First-principles data

When the gas-phase reaction Ni(CO)3(PEt3) → Ni(CO)3 + PEt3 is calculated with a collision-limit estimate on CCSD(T)//PBE0-D3(BJ) (remark: not checked against measurements; the program warned about an electronic state), the common logarithm of an upper bound on the high-pressure-limit rate constant in s⁻¹ at 200 °C is 1.4, the common logarithm of an upper bound on the high-pressure-limit rate constant in s⁻¹ at 300 °C is 4.6 and the common logarithm of an upper bound on the high-pressure-limit rate constant in s⁻¹ at 400 °C is 6.8.